Computed values

(201)-oriented K2SrTi10O22 surface in Cm, monoclinic / DFT-r2SCAN / surface energy 0.94 J/m2
NbPd7 in I4/mmm, tetragonal / DFT-r2SCAN / density 11.50 g/cm³ / energy above competing phases 22 meV/atom / cohesive energy 4.68 eV/atom / states at Fermi level 0.41 per eV per atom
RbLiHgTe2 in I-4m2, tetragonal / r2SCAN+rVV10 / density 5.77 g/cm³ / energy above competing phases -32 meV/atom / cohesive energy 2.52 eV/atom
HfZrO4 in P-4m2, tetragonal / Boltzmann equation in r2SCAN / share of the lattice thermal conductivity that is tunnelling between modes at 300 K by the Boltzmann equation in r2SCAN 15.78 % / ratio of the best direction's lattice thermal conductivity to the worst's at 300 K by the Boltzmann equation in r2SCAN 1.31 / lattice thermal conductivity in its worst direction at 300 K by the Boltzmann equation in r2SCAN 2.99 W/(m K) / mean width of the phonons, as a share of their frequency, at 300 K by the Boltzmann equation in r2SCAN 7.04 % / mean lattice thermal conductivity in r2SCAN at 300 K 3.61 W/(m K)
Zn2Ge3O8 in P4_332, cubic / DFT-r2SCAN / density 5.71 g/cm³ / energy above competing phases 5 meV/atom / cohesive energy 4.65 eV/atom; vs expt.: density 5.72 g/cm³ (ordered spinel, X-ray density)
Ba5O(AsO4)3 in P63/m / DFT-r2SCAN / largest atomic moment 0.91 μB / magnetisation 0.00 T / lead of parallel spins over the best other order -3 meV per magnetic atom
La2I3Cl3 in P-6 / Boltzmann equation in r2SCAN / share of the lattice thermal conductivity that is tunnelling between modes at 300 K by the Boltzmann equation in r2SCAN 13.00 % / ratio of the best direction's lattice thermal conductivity to the worst's at 300 K by the Boltzmann equation in r2SCAN 2.10 / lattice thermal conductivity in its worst direction at 300 K by the Boltzmann equation in r2SCAN 0.61 W/(m K) / mean width of the phonons, as a share of their frequency, at 300 K by the Boltzmann equation in r2SCAN 3.90 % / mean lattice thermal conductivity in r2SCAN at 300 K 0.83 W/(m K)
Ba2SnSe3F2 in Pnma, orthorhombic / Boltzmann equation in r2SCAN / share of the lattice thermal conductivity that is tunnelling between modes at 300 K by the Boltzmann equation in r2SCAN 11.63 % / ratio of the lattice thermal conductivity in r2SCAN at 300 K in the best direction to that in the worst 1.45 / lattice thermal conductivity in r2SCAN at 300 K in the worst direction 1.37 W/(m K) / mean width of the phonons, as a share of their frequency, in r2SCAN at 300 K 2.2 % / mean lattice thermal conductivity at 300 K by the Boltzmann equation in r2SCAN 1.65 W/(m K)
ScFe6Ge6 in P6/mmm, hexagonal / r2SCAN+DMFT at 600 K with a fixed double counting / resistivity's change with a tenth of the assumed scattering rate 18 % / paramagnet's electronic thermal conductivity at 600 K by DMFT 11.9 W/(m K)
Bi3Mo2SbO12 in P1, triclinic / r2SCAN's bands fitted to HSE06's (with spin-orbit coupling) / band gap of the bands used, in HSE06 with spin-orbit coupling 2.81 eV
Fe5GaAl2 in I4/mmm, tetragonal / r2SCAN+DMFT at 600 K with a fixed double counting / resistivity's change with a tenth of the assumed scattering rate 23 % / paramagnet's power factor at 600 K by DMFT 3.7 μW/(cm K²) / paramagnet's electronic thermal conductivity at 600 K by DMFT 10.6 W/(m K)
K3BaNb4O12 in Im-3m, cubic / r2SCAN+rVV10 / shear modulus 123 GPa / Young's modulus 306 GPa
Cd3SbI2Cl in Pm, monoclinic / r2SCAN+rVV10 / density 4.98 g/cm³ / energy above competing phases 55 meV/atom / cohesive energy 2.16 eV/atom
NiSnF4 in P-1 / Boltzmann equation in r2SCAN+U / share of the lattice thermal conductivity that is tunnelling between modes at 300 K by the Boltzmann equation in r2SCAN+U 35.50 % / mean width of the phonons, as a share of their frequency, at 300 K by the Boltzmann equation in r2SCAN+U 7.13 %
Mg6TiO8 in Fm-3m, cubic / r2SCAN+rVV10 / shear modulus 112 GPa / Young's modulus 268 GPa
MgGeO3 ilmenite / DFT-HSE06 / lattice thermal conductivity in its best direction at 300 K by the Boltzmann equation in HSE06 17.60 W/(m K)